Co$_2$SrO$_3$ (No. 65) / r²SCAN / a: 3.851 Å / length of lattice vector b: 11.38 Å / c: 3.569 Å / ρ: 5.382 g/cm^3 / mean nearest-neighbour distance: 1.982 Å / shortest Sr–X distance (X in the first shell): 2.625 Å